Simulation summary

Pd5Cu4Au (space group P4/mmm) by r²SCAN => atomic volume 14 A^3/atom
Sc$_6$CSb$_2$ (space group Fm$\bar{3}$m) by r²SCAN => volume scaling exponent of the magnetic moment 0.44, inverse volume compressibility 83.0 GPa
InRhCoSc (space group F$\bar{4}$3m) by r²SCAN => shear elastic modulus 65.8 GPa, Young's modulus E 169 GPa, Poisson's ratio ν 0.29, density ρ 8.38 g/cm^3, inverse volume compressibility 132 GPa, A$_U$ 0.39
Al$_4$AuPdY$_2$ (space group Amm2) by r²SCAN => elastic modulus c$_{11}$ 156 GPa, elastic modulus c$_{12}$ 93.0 GPa, elastic modulus c$_{13}$ 40.9 GPa, elastic modulus c$_{22}$ 192 GPa, elastic modulus c$_{23}$ 66.4 GPa, elastic modulus c$_{33}$ 182 GPa